First-principles data

Compound & Symmetry & Functional & Shear modulus μ [GPa] & E-modulus [GPa] \\
\hline
V2BeB3 & P63/mmc & r²SCAN & 243.5 & 558 \\
MnTaO3F3 & R3 & r2SCAN+U & 63 & 128 \\